Calculated properties

formula & symmetry & theory & remark & ΔH$_{mix}$ relative to MgSe (Fm-3m) and CaSe (Fm-3m) [meV atom⁻¹] \\
\hline
tetragonal CaMgSe$_{2}$ & P4/mmm & PET-OMAD-S (machine-learned potential) & - & 53.03 \\
CaMg3Se4 & Pm-3m & DFT-LDA & doubtful: it includes the strain energy of another functional's geometry & 45.65 \\